DFT results

r²SCAN gives Ac3MoN5 in I4/mcm an EFG tensor eigenvalue V_zz for Mo of -2.23 ×10²¹ V/m², an EFG asymmetry parameter η at the Mo site of 0.00, a size of the Mo NMR quadrupolar coupling C_Q of 1.18 MHz and a max. NQR freq. (Mo) of 0.355 MHz.
r²SCAN+U+rVV10 predicts that NaCrGe2Cl8 in P-1 has an EFG tensor eigenvalue V_zz for Na of -0.98 ×10²¹ V/m², an EFG asymmetry parameter η at the Na site of 0.43, a size of the Na NMR quadrupolar coupling C_Q of 2.46 MHz, a max. NQR freq. (Na) of 1.27 MHz, an EFG tensor eigenvalue V_zz for Cr of -3.08 ×10²¹ V/m² and an EFG asymmetry parameter η at the Cr site of 0.31.
r²SCAN predicts that Pt2AgB in R-3m has an EFG tensor eigenvalue V_zz for Ag of -7.43 ×10²¹ V/m², an EFG asymmetry parameter η at the Ag site of 0.00, an EFG tensor eigenvalue V_zz for B of 0.21 ×10²¹ V/m², an EFG asymmetry parameter η at the B site of 0.00, a size of the B NMR quadrupolar coupling C_Q of 0.203 MHz and a max. NQR freq. (B) of 0.101 MHz.
r²SCAN gives Mg4TiN4 in P-1 an EFG tensor eigenvalue V_zz for Ti of -5.54 ×10²¹ V/m², an EFG asymmetry parameter η at the Ti site of 0.31, a size of the Ti NMR quadrupolar coupling C_Q of 33.1 MHz and a max. NQR freq. (Ti) of 7.02 MHz.
r²SCAN+U+rVV10 predicts that C12H24Cl2N4NiO18Sr2 in P-1 has an EFG tensor eigenvalue V_zz for Sr of -1.38 ×10²¹ V/m², an EFG asymmetry parameter η at the Sr site of 0.84, a size of the Sr NMR quadrupolar coupling C_Q of 10.2 MHz, a max. NQR freq. (Sr) of 1.60 MHz, an EFG tensor eigenvalue V_zz for Ni of -3.98 ×10²¹ V/m² and an EFG asymmetry parameter η at the Ni site of 0.55.
r²SCAN gives La2RhGa5 in Cmcm an EFG tensor eigenvalue V_zz for Rh of 13.2 ×10²¹ V/m² and an EFG asymmetry parameter η at the Rh site of 0.30.
r²SCAN+rVV10 predicts that C3H4BN2Cl3 in P-1 has an EFG tensor eigenvalue V_zz for B of -0.51 ×10²¹ V/m², an EFG asymmetry parameter η at the B site of 0.22, a size of the B NMR quadrupolar coupling C_Q of 0.500 MHz and a max. NQR freq. (B) of 0.252 MHz.
r²SCAN predicts that LaCuW2O8 in P-1 has an EFG tensor eigenvalue V_zz for La of 15.0 ×10²¹ V/m², an EFG asymmetry parameter η at the La site of 0.37, a size of the La NMR quadrupolar coupling C_Q of 74.8 MHz, a max. NQR freq. (La) of 15.8 MHz, an EFG tensor eigenvalue V_zz for Cu of -8.80 ×10²¹ V/m² and an EFG asymmetry parameter η at the Cu site of 0.49.
r²SCAN predicts that BaAu3In2 in Cmcm has an EFG tensor eigenvalue V_zz for Ba of -1.72 ×10²¹ V/m², an EFG asymmetry parameter η at the Ba site of 0.48, a size of the Ba NMR quadrupolar coupling C_Q of 9.83 MHz, a max. NQR freq. (Ba) of 5.10 MHz, an EFG tensor eigenvalue V_zz for In of 7.75 ×10²¹ V/m² and an EFG asymmetry parameter η at the In site of 0.38.
r²SCAN predicts that Hf4In5Al2 in P2/m has an EFG tensor eigenvalue V_zz for Al of -1.01 ×10²¹ V/m², an EFG asymmetry parameter η at the Al site of 0.99, a size of the Al NMR quadrupolar coupling C_Q of 3.58 MHz and a max. NQR freq. (Al) of 0.949 MHz.
r²SCAN gives Rh6Ga5Sn in Cmmm an EFG tensor eigenvalue V_zz for Sn of -6.89 ×10²¹ V/m² and an EFG asymmetry parameter η at the Sn site of 0.02.
r²SCAN gives Nb3V3Sb2 in R32 an EFG tensor eigenvalue V_zz for Nb of 1.82 ×10²¹ V/m², an EFG asymmetry parameter η at the Nb site of 0.53, a size of the Nb NMR quadrupolar coupling C_Q of 14.1 MHz, a max. NQR freq. (Nb) of 2.29 MHz, an EFG tensor eigenvalue V_zz for V of -2.03 ×10²¹ V/m² and an EFG asymmetry parameter η at the V site of 0.16.
r²SCAN+rVV10 predicts that SrCd2As2 in P-3m1 has an EFG tensor eigenvalue V_zz for As of -0.82 ×10²¹ V/m², an EFG asymmetry parameter η at the As site of 0.00, a size of the As NMR quadrupolar coupling C_Q of 6.15 MHz and a max. NQR freq. (As) of 3.08 MHz.
r²SCAN+rVV10 predicts that Rb3ScAs2 in Ibam has an EFG tensor eigenvalue V_zz for Sc of -2.68 ×10²¹ V/m², an EFG asymmetry parameter η at the Sc site of 0.34, a size of the Sc NMR quadrupolar coupling C_Q of 14.3 MHz, a max. NQR freq. (Sc) of 3.02 MHz, an EFG tensor eigenvalue V_zz for As of 4.52 ×10²¹ V/m² and an EFG asymmetry parameter η at the As site of 0.23.
r²SCAN+rVV10 predicts that PaOBr in R-3m has an EFG tensor eigenvalue V_zz for O of 1.69 ×10²¹ V/m², an EFG asymmetry parameter η at the O site of 0.05, a size of the O NMR quadrupolar coupling C_Q of 1.05 MHz, a max. NQR freq. (O) of 0.315 MHz, an EFG tensor eigenvalue V_zz for Br of 3.45 ×10²¹ V/m² and an EFG asymmetry parameter η at the Br site of 0.07.
r²SCAN+rVV10 predicts that ScCr2Te4 in C2/m has an EFG tensor eigenvalue V_zz for Sc of 1.14 ×10²¹ V/m², an EFG asymmetry parameter η at the Sc site of 0.60, a size of the Sc NMR quadrupolar coupling C_Q of 6.07 MHz, a max. NQR freq. (Sc) of 1.25 MHz, an EFG tensor eigenvalue V_zz for Cr of -0.84 ×10²¹ V/m² and an EFG asymmetry parameter η at the Cr site of 0.14.